HSE06 gives interstitial H near the interface of SiO2 on GaN(1-100) (5.3 Å into the GaN from interface 1, bonded to 1 N at charge +1, bonded to 3 Ga at charge -1) (remark: one site in one model; this method missed its lab check) an isotropic hyperfine coupling constant A_iso of the 1H nucleus with the most spin density, charge state 0 of 1176.7 MHz.